Calculated properties

DFT (LDA) gives an ultrathin sheet of ordered FeSe0.25Te0.75 [Amm2] (layer number N = 1) a total magnetic moment per atom of 0.9 μ_B/atom. DFT-PBE predicts that ordered CoNiAs1.5P0.5 [Pmm2] has a near-Fermi-level density of states (DOS, window half-width ≈ 0.4 eV) of 0.649 states/eV per atom. DFT-PBEsol gives a (0001) slab of Zr3C2 [R-3c] (10.7 Å thick) a near-Fermi-level density of states (DOS, window half-width ≈ 0.4 eV) of 0.727 states/eV per atom. DFT-PBEsol gives Nb2PbBaO6 [P4/mmm] a calculated VBM–CBM gap of 0.0 eV. DFT (LDA) gives a (111) slab of L12 LiAu3 (4.6 Å thick) (remark: doubtful: it includes the strain energy of another functional's geometry) an E_surf of 1.1 J/m^2. DFT-PBEsol gives RhCu [P-6m2] a near-Fermi-level density of states (DOS, window half-width ≈ 0.2 eV) of 1.402 states/eV per atom and a ⟨v_F⟩ of 2.814 10⁵ m/s. DFT-r2SCAN predicts that a (001) slab of galena (PbS) [Fm-3m] (18.0 Å thick) has an E_vac − E_CBM of 3.2 eV. In the lab, PbS (Fm-3m) shows an electron affinity of 4.6 eV (300 K). DFT (LDA) predicts that a (010) slab of orthorhombic MgGeN2 [Pna2_1] (10.0 Å thick) (remark: doubtful: it includes the strain energy of another functional's geometry) has an E_surf of 2.0 J/m^2.